gaseous NiF(acac), name: (acetylacetonato)fluoronickel by G0W0@ωB97X-D3(BJ)//ωB97X-D3(BJ) (remark: not checked against measurements) → BE of occupied level 13 (levels counted from the highest, degeneracies grouped) 12.6 eV, BE of occupied level 14 (levels counted from the highest, degeneracies grouped) 12.8 eV, BE of occupied level 15 (levels counted from the highest, degeneracies grouped) 12.8 eV, BE of occupied level 16 (levels counted from the highest, degeneracies grouped) 13.3 eV, BE of occupied level 17 (levels counted from the highest, degeneracies grouped) 13.7 eV, BE of occupied level 18 (levels counted from the highest, degeneracies grouped) 13.7 eV
gaseous IrO2F2, name: difluorodioxoiridium by G0W0@ωB97X-D3(BJ)//ωB97X-D3(BJ) (remark: not checked against measurements) → BE of occupied level 13 (levels counted from the highest, degeneracies grouped) 17.8 eV, BE of occupied level 14 (levels counted from the highest, degeneracies grouped) 17.9 eV, BE of occupied level 15 (levels counted from the highest, degeneracies grouped) 18.4 eV, BE of occupied level 16 (levels counted from the highest, degeneracies grouped) 30.7 eV, BE of occupied level 17 (levels counted from the highest, degeneracies grouped) 31.6 eV, BE of occupied level 18 (levels counted from the highest, degeneracies grouped) 36.6 eV
gaseous MnCp(CO)(CNMe), name: carbonyl(cyclopentadienyl)(methyl isocyanide)manganese by G0W0@ωB97X-D3(BJ)//ωB97X-D3(BJ) (remark: not checked against measurements; a ground state's spin is unsure) → BE of occupied level 13 (levels counted from the highest, degeneracies grouped) 13.5 eV, BE of occupied level 14 (levels counted from the highest, degeneracies grouped) 14.1 eV, BE of occupied level 15 (levels counted from the highest, degeneracies grouped) 14.5 eV, BE of occupied level 16 (levels counted from the highest, degeneracies grouped) 16.7 eV, BE of occupied level 17 (levels counted from the highest, degeneracies grouped) 17.2 eV, BE of occupied level 18 (levels counted from the highest, degeneracies grouped) 17.3 eV
gaseous Si(GeH3)(NMe2)3, name: tris(dimethylamino)(germyl)silane by G0W0@ωB97X-D3(BJ)//ωB97X-D3(BJ) (remark: not checked against measurements) → BE of occupied level 13 (levels counted from the highest, degeneracies grouped) 20.3 eV, BE of occupied level 14 (levels counted from the highest, degeneracies grouped) 21.1 eV, BE of occupied level 15 (levels counted from the highest, degeneracies grouped) 22.9 eV, BE of occupied level 16 (levels counted from the highest, degeneracies grouped) 27.4 eV, BE of occupied level 17 (levels counted from the highest, degeneracies grouped) 28.0 eV